DFT results

| Formula | Theory | Remark | Energy of formation from H2O(g), CH4(g) and H2(g) [eV] |
|---|---|---|---|
| cyclo-CH(O)CH2CH2CHCHCH2CH2CH adsorbed on Ru(0001) | optB88-vdW//rev-vdW-DF2 | the same calculation in rev-vdW-DF2 missed its lab check | 6.34 |